Calculated properties

When the etch step (*O)3SiF + PF5(g) → (*O)2SiF2 + *OPF4 (PF5 breaking the Si-O back bond) on amorphous SiO₂ slab terminated with OH at an areal density of 4.1 nm⁻² (at the Si that starts bonded to F at 1.56, O at 1.61, O at 1.62 and O at 1.63 Å, whose 1.61 Å bond breaks, 1.45 nm² cell) is calculated with transition-state theory on rev-vdW-DF2//r2SCAN+rVV10 (remark: r2SCAN+rVV10 missed its lab check on barriers; one patch of a glass that a learned potential made; one site of one small amorphous model; the surface is metastable, as it has a lower form), the decadic logarithm of the barrier-crossing frequency per vacant site in s⁻¹ from the gas at 1 Torr and 25 °C is -11.5, the decadic logarithm of the barrier-crossing frequency per vacant site in s⁻¹ from the gas at 1 Torr and 250 °C is -6.8, the decadic logarithm of the barrier-crossing frequency per vacant site in s⁻¹ from the gas at 1 Torr and 600 °C is -4.0, the log10 k (k in s⁻¹, reaction from the adsorbed state, 25 °C) is -10.0, the log10 k (k in s⁻¹, reaction from the adsorbed state, 250 °C) is -1.3 and the log10 k (k in s⁻¹, reaction from the adsorbed state, 600 °C) is 3.4. We ran r2SCAN-D4//ωB97X-D3(BJ) on the gas-phase dissociative ionization e⁻ + SiF2(SMe) → SiF2⁺ + SMe + 2 e⁻ (remark: not checked against measurements) and found that its thermochemical onset at 0 K is 12.35 eV. When the reaction [C4H9S]* + MoCl5 → Cl* + [C4H9S]MoCl4* at a full inhibitor layer of butanethiol (bound by BuSH → C4H9S* + ½ H2; 5.9 per nm²), less one molecule per cell, on bare Mo(110) (1.54 nm² cell, gas at 10 Pa) is calculated with transition-state theory on rev-vdW-DF2//r2SCAN+rVV10 (remark: not checked against measurements; from a constrained structure, not a true saddle; the adsorbed precursor is ionized, so this holds only at about one per cell; the top may be a constrained point on the way into the layer; with estimated vibrations), the Arrhenius activation energy at 400 °C, relative to the adsorbed state is 0.61 eV and the log10 of the forward rate constant from the adsorbed state (s⁻¹) at 400 °C is 7.6. When a free-standing HfO₂ slab (parent phase: monoclinic P21/c, orientation: (-101), cation layers: 8) (with 3 HCl taken up on each face per 35 Å² cell) is calculated with one-shot HSE06 on r2SCAN+rVV10 orbitals and geometries (remark: not checked against measurements; some molecules are loosely bound and turn easily; sensitive to the arrangement of H; the k-mesh can miss a band edge), the electron affinity from the bulk CBM, averaged over both surfaces is 2.97 eV. We ran ωB97X-D3(BJ) on gaseous BrF4⁻ (singlet, anion of: bromine tetrafluoride) and found that its Hirshfeld partial charge on bromine is 0.42 e and its Hirshfeld charge per F atom is -0.35 e. When an In atom (bonded to 5 O and 1 H; to 6 O without the defect; 2.14 Å from the defect) at an O vacancy holding one H (charge -1; as H on metal; the missing O was bonded to 1 In, 1 Ga and 1 Zn; nearest metals Zn at 1.9 Å, In at 2.2 Å, Ga at 2.4 Å, Ga at 3.0 Å and Ga at 3.4 Å) in amorphous In-Ga-Zn oxide (In:Ga:Zn = 2:1:1) is calculated with DFT (r2SCAN) (remark: not checked against measurements; a learned potential made the glass; metals trap two of the electrons, and in HSE06 such forms are almost never as stable as charge +1; includes a lasting rearrangement of the glass; without the cell's charged background, about 0.2 eV higher per unit of positive charge; with the core hole its sign may differ), the initial-state contribution to the In 1s binding energy shift from the average over In atoms in the defect-free film is -0.15 eV and the initial-state In 1s core-level shift (CLS) from the same atom's binding energy in the pristine structure is 0.53 eV. When 1,3-cyclohexadiene adsorbed on hydroxylated α-Al2O3(0001), with 15.3 bridging OH per nm² (coverage 0.73 per nm², intact) is calculated with rev-vdW-DF2//r2SCAN+rVV10 (remark: not checked against measurements), the electronic adsorption energy ΔE_ads, exothermic negative is -0.53 eV. We ran CCSD(T)//ωB97X-D3(BJ) on the gas-phase dissociative electron attachment e⁻ + InHEt2 → InEt2⁻ + H (remark: not checked against measurements) and found that its thermochemical onset at 0 K is 1.64 eV. When a Br interstitial (Brᵢ) in cubic nickel monoaluminide (NiAl) (Pm-3m) (under 1 bar of Br2, if no compound forms) is calculated with RPBE on rescaled r2SCAN geometries (remark: not checked against measurements; the small cell strains the interstitial, raising its energy), the log10 of the bromine solubility (atoms per host atom) at 100 °C is -102.9, the log10 of the bromine solubility (atoms per host atom) at 400 °C is -59.0 and the log10 of the bromine solubility (atoms per host atom) at 800 °C is -38.5. When 3C-SiC (F-43m) with Sb on 1.56% of the Si sites (7.6×10²⁰ cm⁻³) (periodic array of neutral dopants, at the undoped r2SCAN lattice, no spin-orbit coupling) is calculated with TASK on r2SCAN geometries (remark: not checked against measurements), the doping-induced valence band edge shift (aligned at the host cores) is -0.032 eV, the fraction of spectral weight preserved at the valence band edge is 99 %, the fraction of the valence band edge state on antimony is 0.6 %, the dopant-induced CB edge shift (host-core reference) is -0.062 eV, the spectral weight retained by the conduction band edge is 99 % and the proportion of the CBM wavefunction residing on Sb is 4.6 %. When β-Ga₂O₃:Ge (C2/m, [Ge] = 9.5×10²⁰ cm⁻³, on 2.5% of Ga sites) (periodic array of neutral dopants, site beside 4 O, at the undoped r2SCAN lattice, site symmetry m, no spin-orbit coupling) is calculated with LAK on r2SCAN geometries (remark: the same calculation in HSE06 missed its lab check; another form is close in energy, and other methods may prefer it), the Fermi level relative to the valence band maximum is 4.192 eV, the increase in the optical gap ΔE_g,opt is 0.950 eV, the optical m* for n-type carriers is 0.428 m0 and the unscreened plasma frequency is 1.75 eV. We ran DFT (r2SCAN) on Mn on Ir's site at the top of the slip by 1/6[11-2] on (111) in Ir (Fm-3m) and found that its m_Mn at the fault-plane nearest site is 3.51 μ_B and its magnetic moment of Mn far from the fault is 3.41 μ_B.